First-principles data

ωB97X-D3(BJ) predicts that gaseous HfOBr⁺ (singlet, cation of: bromooxohafnium) has a Hf-O distance of 1.701 Å, a Hf-Br distance of 2.414 Å and a Br-Hf-O angle of 108 degrees.